Computed values

Task: estimate the DFT-r2SCAN result for the (10-12) surface of LaTiGe3 (P63/mmc).
Answer: work function 3.91 eV